Simulation summary

AFQMC on cohesion (against r2SCAN) run on rock-salt scandium nitride finished: AFQMC correction to E_coh = -0.19 eV atom⁻¹
r2SCAN+DMFT at 600 K with a fixed double counting, paramagnetic run on CoFe3Nd2Si4 (space group #129), double counting: fixed, bands: r2scan, kelvin: 600 (remark: 4f levels left out; 4f moments left out) finished: PM-state E_gap (DMFT) = 0.0 eV, largest PM-state long-lived site magnetic moment along one axis calculated with DMFT = 1.09 μB, max. local √⟨m_z²⟩ (DMFT) = 2.02 μB
r2SCAN+DMFT at 600 K with a fixed double counting, paramagnetic run on Fe8NbZr2Sc (space group #115), double counting: fixed, bands: r2scan, kelvin: 600 finished: PM-state E_gap (DMFT) = 0.0 eV
r²SCAN run on Th3SeS2 (space group #139) finished: net spin moment = 0.00 μB per atom